Calculated properties

At the DFT (r2SCAN) level, a Cd(W) center in monoclinic WO₃ in P2₁/c shows a QTAIM charge of the Cd atom with the defect in the +4 charge state of 1.49 e, a QTAIM charge of the Cd atom with the defect in the +3 charge state of 1.48 e, a QTAIM charge of the Cd atom with the defect in the +2 charge state of 1.49 e, a QTAIM charge of the Cd atom with the defect in the +1 charge state of 1.47 e, a QTAIM charge of the Cd atom with the defect in the 0 charge state of 1.45 e and a QTAIM charge of the Cd atom with the defect in the -4 charge state of 1.46 e.